Computed values

Q: What does GGA-PBEsol give for LuPd$_5$Al$_2$ [I4/mmm] (on the lattice of NpPd5Al2)?
A: The mean nearest-neighbor separation is 2.651 Å and the ⟨d⟩ from the Lu site to its 12 NNs is 2.935 Å.

Q: What does r²SCAN give for MnNi [P4/mmm] (on the lattice of MnPd)?
A: The mean nearest-neighbor separation is 2.713 Å and the ⟨d⟩ from the Ni site to its 12 NNs is 2.772 Å.

Q: What does GGA-PBEsol give for In$_5$AlSb$_3$As$_3$ [P3m1] (on the lattice of Ga5AlSb3As3)?
A: The mean nearest-neighbor separation is 2.532 Å and the ⟨d⟩ from the In site to its 4 NNs is 2.567 Å.

Task: estimate the GGA-PBEsol result for ordered Ag$_2$In$_{0.5}$Ga$_{2.5}$ [Cm] (on the lattice of Pd4InGa5).
Answer: mean nearest-neighbor separation 2.574 Å and ⟨d⟩ from the Ag site to its 11 NNs 2.812 Å

Q: What does r²SCAN give for Mo3Nb7 [C2/m] (on the lattice of Ta3Nb7)?
A: The mean nearest-neighbor separation is 2.816 Å and the ⟨d⟩ from the Mo site to its 8 NNs is 2.849 Å.

Task: estimate the GGA-PBEsol result for YNaO$_2$ [P6$_3$/mmc] (on the lattice of YAgO2).
Answer: mean nearest-neighbor separation 2.092 Å and ⟨d⟩ from the Na site to its 2 NNs 2.037 Å

Task: estimate the r²SCAN result for TiCoNi2 [P4/mmm] (on the lattice of TiNi2Pd).
Answer: mean nearest-neighbor separation 2.605 Å and ⟨d⟩ from the Co site to its 12 NNs 2.612 Å

Q: What does GGA-PBEsol give for an atomically thin sheet of ThNI?
A: The mean nearest-neighbor separation is 2.713 Å, the out-of-plane distance between the outermost atoms is 6.179 Å, the lattice parameter a is 4.069 Å and the ⟨d⟩ from the Th site to its 4 NNs is 2.331 Å.

Task: estimate the r²SCAN+rVV10 result for CrMn$_2$I$_6$ [C2/m] (+1% biaxial strain in the (001) plane, other dimensions held).
Answer: mean nearest-neighbor separation 2.862 Å, minimum first-shell coordination distance d$_{min}$ of Mn 2.899 Å and maximum distance from Mn to its first-shell neighbors 2.947 Å

Q: What does GGA-PBEsol give for Y$_6$FeBi$_2$ [P-62m] (on the lattice of Y6FeSb2)?
A: The mean nearest-neighbor separation is 3.015 Å and the ⟨d⟩ from the Bi site to its 9 NNs is 3.212 Å.

Task: estimate the r²SCAN+D3(BJ) result for C$_2$H$_2$N$_4$O$_{12}$ [P2$_1$/c] (+2.4% biaxial strain in the (010) plane, other dimensions held).
Answer: mean nearest-neighbor separation 1.214 Å, minimum first-shell coordination distance d$_{min}$ of O 1.188 Å and maximum distance from O to its first-shell neighbors 1.479 Å

Q: What does GGA-PBEsol give for CsDyO$_2$ [R-3m] (on the lattice of RbDyO2)?
A: The mean nearest-neighbor separation is 2.441 Å and the ⟨d⟩ from the Cs site to its 6 NNs is 2.921 Å.

Task: estimate the r²SCAN result for Co2AlGa2 [P-3m1] (on the lattice of Co2AlSi2).
Answer: mean nearest-neighbor separation 2.299 Å and ⟨d⟩ from the Ga site to its 11 NNs 2.554 Å

Q: What does GGA-PBEsol give for Sc$_2$Pd$_3$ZnSi$_4$ [P-4m2] (on the lattice of Y2Pd3ZnSi4)?
A: The mean nearest-neighbor separation is 2.527 Å and the ⟨d⟩ from the Sc site to its 16 NNs is 3.175 Å.

Q: What does HSE give for a sheet of InI3?
A: The mean nearest-neighbor separation is 2.927 Å, the out-of-plane distance between the outermost atoms is 3.383 Å, the lattice parameter a is 7.385 Å and the ⟨d⟩ from the I site to its 2 NNs is 2.927 Å.

Task: estimate the r²SCAN result for Ti$_3$Al [Pm-3n] (on the lattice of V3Al).
Answer: mean nearest-neighbor separation 2.462 Å and ⟨d⟩ from the Ti site to its 14 NNs 2.779 Å